{"formula": "GaAl4As4Bi", "sg": "R3m", "xc": "revPBE+D3(BJ)", "remark": "doubtful: it includes the strain energy of another functional's geometry", "heat of formation [eV/atom]": -0.2}